r²SCAN+rVV10 run on cristobalite-like GeSe2 in I-42d, interstitial P (remark: the guest may have taken a host atom's site) finished: Bader charge of the P atom (defect charge +1) = -0.17 e